At the r2SCAN meta-GGA level, CaBe2Ge2-type UCo2P2 shows a magnetization M of 0.48 μ_B/atom.

At the r2SCAN+D3(BJ) level, Fe1 Ga1 I6 (space group Cm) (pressure: 1 GPa) shows a magnetization M of 0.62 μ_B/atom.

At the SCAN level, C1 Mn2 Ru1 Zn1 (space group P4/mmm) (cell parameters taken from Mn2CoZnC) shows a magnetization M of 1.28 μ_B/atom.

According to HSE06 hybrid DFT, CoAg (space group R-3m) (at 4 GPa) has a magnetization M of 1.01 μ_B/atom.

According to PBEsol+SOC, α-iron (biaxial ε∥ = +2%, (110) plane) has a magnetization M of 2.15 μ_B/atom. Experiment gives unstrained Fe (bcc, Im-3m) a saturation moment per atom of 2.219 μB (extrapolated to 0 K).

At the r2SCAN meta-GGA level, Mn4 P3 (space group C2/m) (pressure: 3 GPa) shows a magnetization M of 1.39 μ_B/atom.

At the LDA+SOC level, Mn1 Pt6 Zn1 (space group P4/mmm) shows a magnetization M of 0.47 μ_B/atom.

At the HSE06 hybrid DFT level, Fe3 Ga1 N1 (space group Cmcm) (biaxial ε∥ = +0.5%, (001) plane) shows a magnetization M of 1.91 μ_B/atom.

At the r2SCAN meta-GGA level, vanadium ditelluride (space group R3m) (pressure: 0.5 GPa) shows a magnetization M of 0.34 μ_B/atom.

At the GGA-PBEsol level, Al3 Cr4 (space group I4/mmm) (+1.6% (001) biaxial strain, out-of-plane dimension fixed) (remark: doubtful) shows a magnetization M of 0.11 μ_B/atom.

At the r2SCAN meta-GGA level, CoNi5Al (space group I4mm) (on the lattice of CoCu5Al) shows a magnetization M of 0.67 μ_B/atom.

At the GGA-PBEsol level, Co13 Fe3 (space group Amm2) shows a magnetization M of 1.76 μ_B/atom.

According to HSE06 hybrid DFT, Ir1 Li1 Mn1 O6 (space group P-31c) (remark: doubtful) has a magnetization M of 0.11 μ_B/atom.

At the PBEsol0 level, Sr2MnWO6 (space group P21/c) (+2.4% biaxial strain in the (100) plane, other dimensions held) (remark: not the ground state) shows a magnetization M of 0.50 μ_B/atom.

According to LDA+U, Co1 N2 O8 Sr2 (space group C2/m) (pressure: 8 GPa) has a magnetization M of 0.23 μ_B/atom.

At the HSE06 hybrid DFT level, gadolinium arsenate (space group I41/a) shows a magnetization M of 1.17 μ_B/atom.

According to GGA-PBEsol, MgFe2O3 (space group Immm) (on the lattice of MgCu2O3) has a magnetization M of 1.33 μ_B/atom.

According to GGA-PBEsol, ErAgTe2 (space group P-421m) (at 1 GPa) has a magnetization M of 0.69 μ_B/atom.

According to v2-sregTM, VNi2Si3 (space group I-42d) has a magnetization M of 0.16 μ_B/atom.

At the HSE06 hybrid DFT level, MnCo4In3 (space group R-3m) (+0.5% biaxial strain in the (0001) plane) shows a magnetization M of 1.25 μ_B/atom.

At the r2SCAN meta-GGA level, Cr6 Fe7 (space group R-3m) (remark: doubtful) shows a magnetization M of 1.67 μ_B/atom.

At the WC level, Fe9Al8In4 (space group P1) shows a magnetization M of 0.74 μ_B/atom.

At the GGA-PBEsol level, Co2 Hg1 Rh1 Sc4 (space group R-3m) (+2.4% (0001) biaxial strain, out-of-plane dimension fixed) shows a magnetization M of 0.08 μ_B/atom.

At the rev-vdW-DF2 level, Pt3 S4 Se6 V2 (space group P3m1) (biaxial ε∥ = +0.75%, (0001) plane) shows a magnetization M of 0.16 μ_B/atom.

According to AM05, V3 Zn1 (space group Pm-3m) has a magnetization M of 0.09 μ_B/atom.

At the GGA-PBEsol level, Co1 Ir1 Nb2 Pd8 (space group P-4m2) shows a magnetization M of 0.16 μ_B/atom.

At the r2SCAN meta-GGA level, Ba1 Fe2 La1 O6 (space group P4/mmm) shows a magnetization M of 0.85 μ_B/atom.

At the HSE06 hybrid DFT level, iron monoaluminide (space group Pm-3m) (biaxial ε∥ = -0.8%, (111) plane) (remark: doubtful: the run may have ended in a false, metastable or unconverged electronic or spin state) shows a magnetization M of 0.72 μ_B/atom.

At the HSE06 hybrid DFT level, TiFe6Ge4Si2 (space group P6/mmm) (+1.5% uniaxial strain along [1-100]) shows a magnetization M of 0.01 μ_B/atom.

At the GGA-PBEsol level, O3 V1 Y1 (space group Pm-3m) (remark: doubtful) shows a magnetization M of 0.09 μ_B/atom.

At the r2SCAN meta-GGA level, MnIrPt6 (space group I4/mmm) (+1.2% biaxial strain in the (001) plane) shows a magnetization M of 0.00 μ_B/atom.

According to GGA-PBEsol, In5 La1 Mn1 (space group P4/mmm) (biaxial ε∥ = +1%, (100) plane) has a magnetization M of 0.38 μ_B/atom.